Computed values

| Formula | Case | Method | Remark | Result |
|---|---|---|---|---|
| monoclinic (P21/c) HfO2 with Mg on 3.12% of the cation sites and compensating vacancies on 1.56% of the O sites | clamped to the polar phase's (001) plane at -2% biaxial strain, in its own lowest orientation, one quasi-random Hf31MgO63 cell | r2SCAN+rVV10 | - | effective coordination number of magnesium 5.8; mean bond distance of Mg to its bonded neighbours 2.095 Å; effective coordination number of hafnium 6.6; mean bond distance of Hf to its bonded neighbours 2.104 Å; effective coordination number of oxygen 3.4; mean bond distance of O to its bonded neighbours 2.104 Å |
| t-Hf0.5Zr0.5O2:Mg (P42/nmc) with 3.12% Mg on the cation sublattice and 1.56% charge-compensating V_O on the O sublattice | clamped to the polar phase's (111) plane at +2% biaxial strain, in its own lowest orientation, one quasi-random Zr16Hf15MgO63 cell | r2SCAN+rVV10 | the tetragonal cell is distorted, and is tetragonal only on average | effective coordination number of magnesium 5.0; mean bond distance of Mg to its bonded neighbours 2.073 Å; effective coordination number of hafnium 6.5; mean bond distance of Hf to its bonded neighbours 2.131 Å; effective coordination number of zirconium 6.4; mean bond distance of Zr to its bonded neighbours 2.143 Å |